Compound & Symmetry & Case & Theory & Remark & Result \\
\hline
Cu$_2$CrS$_4$ & P$\bar{4}$2m, tetragonal & - & r²SCAN and r²SCAN+rVV10 & - & static dielectric constant κ 8.5 \\
K$_2$Cd(N$_3$)$_4$ & C2/m, monoclinic & holes & HSE06 + SOC & - & Seebeck coefficient (1e+18 cm⁻³ doping, 600 K) 768 μV K⁻¹; Seebeck coefficient (1e+19 cm⁻³ doping, 600 K) 570 μV K⁻¹; Seebeck coefficient (1e+20 cm⁻³ doping, 600 K) 372 μV K⁻¹; Seebeck coefficient (1e+21 cm⁻³ doping, 600 K) 178 μV K⁻¹ \\
AlCr$_4$S$_8$ & F$\bar{4}$3m, cubic & absolute temperature 600 K & r2SCAN meta-GGA & - & frequency at 50% cumulative lattice thermal conductivity 60 cm-1; frequency at 90% cumulative lattice thermal conductivity 164 cm-1 \\
3R-WSe$_2$ & - & n-type carriers & r²SCAN + SOC & The undoped crystal's own electrons and holes change the coefficient by 10 μV/K or more up to 10¹⁸ per cm³ at 900 K, and the second set's often at heavier doping and lower temperature too. Those values hang on the gap, and on giving electrons and holes the same relaxation time. r2SCAN usually makes a gap too narrow. HSE06 gives these bands a gap of 1.36 eV & (S²σ/τ)_max at T = 300 K 20 ×10¹⁰ W/(m K² s); (S²σ/τ)_max at T = 600 K 59 ×10¹⁰ W/(m K² s); (S²σ/τ)_max at T = 900 K 97 ×10¹⁰ W/(m K² s) \\
AlB2-type YB$_2$ & - & - & r2SCAN meta-GGA & - & electron-phonon coupling strength 0.41; relative contribution of the three lowest phonon branches to λ 45 %; T$_c$ 0.88 K; superconducting critical temperature T$_c$ (anisotropic calculation) 1.1 K; McMillan T$_c$ 1.1 K; Allen-Dynes superconducting critical temperature 1.1 K \\
Ba$_2$FeScO$_6$ & Fm$\bar{3}$m, cubic & absolute temperature 300 K & r²SCAN+U & - & cubic force at classical thermal amplitudes (% of harmonic) 15; percentage contribution of four-phonon processes to the scattering of heat-carrying phonons 6; percentage of lattice thermal conductivity from wave-like tunnelling 4 \\
CdZnTeSe & Cc, monoclinic & - & r²SCAN+rVV10 & - & F$_{vib}$ including zero-point energy at 50 K 22 meV per atom; F$_{vib}$ including zero-point energy at 100 K 15 meV per atom; F$_{vib}$ including zero-point energy at 200 K -11 meV per atom; F$_{vib}$ including zero-point energy at 298 K -49 meV per atom; F$_{vib}$ including zero-point energy at 600 K -210 meV per atom; F$_{vib}$ including zero-point energy at 1000 K -483 meV per atom \\
Bi2O2(TeO3) & Aem2 & - & r²SCAN and r²SCAN+rVV10 & signs depend on the cell's orientation & electronic term of the EO tensor element r$_{13}$ 0.53 pm/V; electronic term of the EO tensor element r$_{42}$ -0.53 pm/V; electronic term of the EO tensor element r$_{51}$ 0.50 pm/V; electronic term of the EO tensor element r$_{33}$ -0.89 pm/V; electronic term of the EO tensor element r$_{23}$ -0.55 pm/V \\
MgInCrO4 & P4122 & at 600 K & r²SCAN+U & - & frequency at 50% cumulative lattice thermal conductivity 59 cm-1; frequency at 90% cumulative lattice thermal conductivity 112 cm-1 \\
CdMoTeO$_6$ & P$\bar{4}$2$_1$m, tetragonal & - & r²SCAN+rVV10 & - & Cd root mean square displacement (1D RMSD) at 0 K 0.039 Å; Mo root mean square displacement (1D RMSD) at 0 K 0.037 Å; Te root mean square displacement (1D RMSD) at 0 K 0.034 Å; O root mean square displacement (1D RMSD) at 0 K 0.064 Å \\
O3-type NaCrS$_2$ & - & absolute temperature 600 K & r2SCAN meta-GGA & - & frequency at 50% cumulative lattice thermal conductivity 108 cm-1; frequency at 90% cumulative lattice thermal conductivity 235 cm-1 \\
Sr$_2$CaAlO$_4$F & Fmmm, orthorhombic & - & r2SCAN meta-GGA & - & rms displacement u$_{rms}$ of F along [100] at T = 298 K 0.078 Å; rms displacement of F along the b axis at 298 K 0.101 Å; u$_{rms}$ of F along c at 298 K 0.130 Å \\